PBEsol gives AlMgRhTi (F-43m, #216) a ΔH_f of -0.55 eV/atom.